Calculated properties

compound	symmetry	method	remark	result
HgSnSeTe	R3m	DFT (LDA)	doubtful: it includes the strain energy of another functional's geometry	energy relative to the Amm2 structure -106.9 meV/atom
SrSnS2	R-3m	DFT-PBEsol	-	energy relative to the Amm2 structure 40.24 meV/atom; hole mass (harmonic mean over directions) 0.331 m_e; shear modulus (Hill average) 30.88 GPa; Young's modulus (Hill average) 78.48 GPa; Poisson's ratio (Hill average) 0.271